Simulation summary

At the r2SCAN+rVV10 level, Ag adatom on a free-standing 1H-MoSe2 monolayer with two neighbouring V_Se2 column vacancies, top and bottom Se missing in each (as adsorbed, periodic sheet model with 77 atoms) shows a HOMO energy referenced to vacuum at the atom-bearing face of -5.19 eV and a lowest unoccupied level relative to vacuum on the atom side of -4.80 eV. At the rev-vdW-DF2 level, Ti(CH3NCH2)(N(CH3)2) adsorbed on Si-terminated C54-TiSi2(111) shows a smallest bond length between Ti of the adsorbate and Si of the surface of 2.65 angstrom, a shortest Ti-Ti bond length at the adsorbate/surface interface of 2.71 angstrom, a smallest bond length between C of the adsorbate and Ti of the surface of 2.47 angstrom, a smallest bond length between N of the adsorbate and Si of the surface of 1.83 angstrom, a Ti–C bond length in the adsorbate of 2.16 angstrom and a max. Ti-N bond length (adsorbate) of 2.19 angstrom. At the DFT-PBEsol level, boron interstitial solute in the (114)[1-10] symmetric tilt grain boundary of WSi2 with the C11b structure (solute coverage of one atom per 0.82 nm²) (remark: not checked against measurements) shows an effect of solute on work of separation, per solute atom, Rice-Wang (positive = cohesion-enhancing, negative = embrittling), ground-state solute site on either fracture surface of -1.07 eV. According to PBE0-D3(BJ)//ωB97X-D3(BJ), the ionizing collision of an electron with a free SnF(NH2) molecule producing Sn(NH2) + F⁺ + 2e (remark: not checked against measurements) has a thermodynamic threshold energy at 0 K of 22.53 eV. According to DFT-r2SCAN, a Zn atom (bonded to 5 O; 3.92 Å from the defect) at an O vacancy holding two H (charge +2; as one H on metal and a hydroxyl; the missing O was bonded to 2 In and 2 Zn; nearest metals In at 2.2 Å, In at 2.6 Å, Zn at 2.7 Å, Zn at 3.0 Å and In at 3.8 Å) in a-InGaZnO (In:Ga:Zn = 2:1:2) (remark: such values missed their lab check; a learned potential made the glass; the structure isn't a minimum in HSE06) has a ⁶⁷Zn quadrupole coupling C_Q (eQV_zz/h) of 24.6 MHz and an EFG asymmetry parameter η of 0.51. According to r2SCAN ΔSCF on r2SCAN+rVV10 geometries, an N atom (in C3H8HfN; bonded to 2 C and Hf) of the adsorbed product of the step O-H* + (O)2Hf(NEtMe)2* → (O)3Hf(NEtMe)* + HNEtMe (earlier: Hf(NEtMe)4 binds at O-H and loses NEtMe as HNEtMe, then the grafted group loses NEtMe as HNEtMe to another O-H) on surface-hydroxylated m-HfO2(-111) (2.3 OH_t and 2.3 OH_br per nm²) (coverage 0.76 × 10¹⁴ cm⁻²) (remark: not checked against measurements; the product may have lower forms) has a binding-energy offset of the N 1s photoemission line from that of N bonded to one Hf and 2 C in Hf(NMeEt)4 gas of 0.08 eV, an initial-state N 1s binding energy shift with respect to N bound to 2 C and Hf in gaseous TEMAH of 0.77 eV and a final-state contribution to the N 1s core-level shift relative to N bonded to 2 C and Hf in gas-phase Hf(NEtMe)4 of -0.69 eV. At the r2SCAN + Boltzmann transport with a constant mean free path level, tetragonal CaRh2Si2 (#139) (r2SCAN-optimized geometry) (remark: this method missed its lab check; the mean Hall coefficient's sign depends on the scattering that is assumed; the bands' parts of the mean Hall coefficient nearly cancel, so unequal scattering could change even its sign) shows a weak-field ordinary Hall coefficient at 295 K with the magnetic field along the a axis of 2.06 ×10⁻¹⁰ m³/C, a 295 K low-field ordinary Hall coefficient (B along c, electrons negative, holes positive) of -4.18 ×10⁻¹⁰ m³/C and a directional mean of the ordinary Hall coefficient for ωcτ ≪ 1 at 295 K (RH < 0 for electrons) of -0.020 ×10⁻¹⁰ m³/C. According to PBEsol on rescaled r2SCAN geometries, a substrate-free layer, 0.9 nm thick, parallel to the (010) plane of orthorhombic platinum silicide (#62) (5 ML thick) (remark: not checked against measurements) has an E − E_bulk per atom at 0 K of 0.351 eV/atom and a (E − E_bulk)/A at 0 K (A the nominal surface area) of 1.70 J/m². According to ωB97X-D3(BJ), gaseous HfCl3(NSi2H6)⁺ (doublet, cation of: trichloro(disilylamido)hafnium) has a Hirshfeld charge of the hafnium atom of 0.77 e, a Hirshfeld charge on each Cl atom of -0.09 e, a Hirshfeld charge on the disilylamido ligand of 0.51 e, a Hirshfeld spin population on the Hf atom of 0.03, a Hirshfeld spin population on each Cl atom of 0.02 and a Hirshfeld spin population on the disilylamido ligand of 0.93. At the CCSD(T)//PBE0-D3(BJ) level, the gas-phase reaction VOCl3 → VOCl2 + Cl shows a bond dissociation enthalpy at 298 K of 318.8 kJ/mol. According to r2SCAN-D4/SMD//B3LYP-D4, the aqueous cleavage of the Ga-As bond of Ga(OH)2(H2O)-AsH2 (a cluster model of GaAs) by acid hydrolysis with H3O⁺ (6 further explicit waters, etchant at 1 mol/L, hydrolysis) (remark: this method missed its lab check; includes the metal's uptake of water; the metal may hold too few waters) has a relative Gibbs energy of the pre-reactive complex (25 °C, separated reactants as zero) of -34.4 kJ/mol, a Gibbs energy of the first transition state relative to the separated reactants (3 H transfers, 25 °C) of 30.9 kJ/mol, a ΔG of INT relative to isolated reactants at 25 °C (bond uncleaved, no new non-water ligand on the metal) of -9.6 kJ/mol and a ΔG of the product complex vs. separated reactants (25 °C) of -21.0 kJ/mol. At the DFT-PBEsol level, the band of the symmetric N-C stretch of CH3 bonded to N (mixed with the rock of CH3 bonded to N; 2 modes per cell) at the reacting site after the step O-H* + HfCp(NMe2)3 → O-Hf(C5H5)(NMe2)2* + HNMe2 on hydroxylated (101) face of α-cristobalite SiO2 with 4.9 OH nm⁻² present as single silanols (computational cell 1.6 nm² in area) (remark: not checked against measurements; the product may have lower forms; rough, from few k-points) shows an infrared band strength per cell, summed over the two in-plane axes of 95 km/mol. At the rev-vdW-DF2 level, the decomposition of surface-bound CHNH2 to surface-bound CHNH and hydrogen adatom on Co(0001) (remark: this method missed its lab check) shows an activation barrier relative to the adsorbed reactant of 0.86 eV. At the DFT-r2SCAN level, the K_i defect in anatase titania shows a net atomic charge of K from Bader analysis, defect charge state +1 of 0.73 e. At the r2SCAN-D4//ωB97X-D3(BJ) level, dissociative electron capture by gaseous SiFBr2I to give SiFBrI + Br⁻ (remark: not checked against measurements) shows a thermodynamic threshold energy at 0 K of 0.44 eV. According to optB88-vdW//r2SCAN+rVV10, the reaction Ru(EtCp)2 → C14H17Ru* + H* (by C-H scission; Ru(EtCp)2 = bis(ethylcyclopentadienyl)ruthenium) at a full inhibitor layer of butanethiol (bound by BuSH → C4H9S* + ½ H2; 5.9 per nm²), less one molecule per cell, on clean Mo(110) surface (1.54 nm² of surface per supercell) (remark: not checked against measurements; the inhibitors move aside, over an unknown barrier) has a ΔE_rxn (separated reactants → adsorbed products) of 0.26 eV.